DFT-HSE06 predicts that wurtzite ZnPo (+2% equibiaxial strain in (0001)) has a computed lowest direct band-gap energy E_dir of 0.325 eV, a strain energy of 6.203 meV atom⁻¹ and a ⟨σ_∥⟩ (tension positive) of 1.844 GPa.

DFT-r2SCAN predicts that Li5HF4 in R-3m (ε_biax = +4.5% in the (0001) plane, all other strains zero) has a computed lowest direct band-gap energy E_dir of 6.320 eV.

mTASK predicts that BeHg2SeTe2 in Imm2 has a computed lowest direct band-gap energy E_dir of 0.900 eV.

DFT-HSE06 gives the yttrium lutetium aluminum oxide YLuAl2O6 in P-3m1 a computed lowest direct band-gap energy E_dir of 5.696 eV and a median photon energy of the optical transitions of 12.28 eV.

DFT-HSE06 predicts that the magnesium tantalum nitride Mg2TaN3 in C2/c has a computed lowest direct band-gap energy E_dir of 3.446 eV and a harmonic average of the effective mass of holes over crystal directions of 0.588 m_e.

DFT-HSE06 predicts that Hg4ZnS4Se in R3m has a computed lowest direct band-gap energy E_dir of 0.661 eV.

vdW-DF-cx gives the rubidium lithium molybdenum oxide RbLiMoO4 in P31c a computed lowest direct band-gap energy E_dir of 4.422 eV.

rev-vdW-DF2 predicts that Hf2SnS4Se2 in P3m1 (at a pressure of 1 GPa) has a computed lowest direct band-gap energy E_dir of 1.121 eV.